Within DD-PBE0, interstitial hydrogen in amorphous indium silicon zinc oxide (In:Si:Zn = 3:1:2) (remark: a learned potential made the glass; not checked against measurements; leaves out levels buried in the valence band; some of its traps are shallow in r2SCAN, and may ionise in a larger cell) is found to have a σ across sites of the filled Kohn–Sham defect level (charge -1), hydroxyl with a trapped electron pair of 0.48 eV.